## RuPt₃Cu₂Al₂ in Fmmm
WC results
remark: doubtful: it includes the strain energy of another functional's geometry
energy of mixing from Pt2CuAl and Ru2CuAl in the P4/mmm structure: 32.52 meV/atom